DFT results

With DFT-PBEsol, we obtain for randomly placed Cl atoms on Co sites in CoSi2 (Fm-3m) (12.1 per 100 lattice sites, or 36% of the Co sites) (remark: the lattice partly rebuilt itself on relaxing; a cell changed shape, which a film might not allow; not fully relaxed) a typical Cl–Cl nearest-neighbor distance of 3.09 Å, a typical dNN(Cl→Co) of 3.38 Å, a typical dNN(Cl→Si) of 2.23 Å, a typical Co–Co nearest-neighbor distance of 3.70 Å, a typical dNN(Co→Si) of 2.22 Å and a typical Si–Si nearest-neighbor distance of 2.42 Å.